{"compound": "V3Fe3C", "space_group": "Fd-3m", "method": "r2SCAN", "total magnetic moment per atom [μB/atom]": 0.66}
{"compound": "BiNaF4", "space_group": "I4_1/a", "method": "r2SCAN", "total magnetic moment per atom [μB/atom]": 0.00}
{"compound": "BaB2O3F2", "space_group": "P31m", "method": "r2SCAN", "total magnetic moment per atom [μB/atom]": 0.00}
{"compound": "MgTi2NH", "space_group": "P3m1", "method": "r2SCAN", "total magnetic moment per atom [μB/atom]": 0.00}
{"compound": "tetragonal InAgS2", "method": "r2SCAN", "total magnetic moment per atom [μB/atom]": 0.00}
{"compound": "Sn2AcKO6", "space_group": "Cm", "method": "r2SCAN", "total magnetic moment per atom [μB/atom]": 0.00}
{"compound": "PtOs2", "space_group": "P-3m1", "method": "r2SCAN", "total magnetic moment per atom [μB/atom]": 0.00}
{"compound": "Ga6Ba", "space_group": "Cmmm", "method": "r2SCAN", "total magnetic moment per atom [μB/atom]": 0.00}
{"compound": "AlYSiS", "space_group": "P3m1", "method": "r2SCAN", "total magnetic moment per atom [μB/atom]": 0.00}
{"compound": "Sc5B6", "space_group": "R-3m", "method": "r2SCAN", "total magnetic moment per atom [μB/atom]": 0.09}
{"compound": "TaNb2O3", "space_group": "P4/mmm", "method": "r2SCAN", "total magnetic moment per atom [μB/atom]": 0.00}
{"compound": "BeCuPd2", "space_group": "Fm-3m", "method": "PBEsol", "total magnetic moment per atom [μB/atom]": 0.00}
{"compound": "LuNO2Cl2", "space_group": "P-1", "method": "rev-vdW-DF2", "total magnetic moment per atom [μB/atom]": 0.00}
{"compound": "Ba2AuCdPb6", "space_group": "Cm", "method": "r2SCAN", "total magnetic moment per atom [μB/atom]": 0.00}
{"compound": "BeK2Te2", "space_group": "Ibam", "method": "r²SCAN+rVV10", "total magnetic moment per atom [μB/atom]": 0.00}
{"compound": "HgPo", "space_group": "P6_3/mmc", "method": "r²SCAN+rVV10", "total magnetic moment per atom [μB/atom]": 0.00}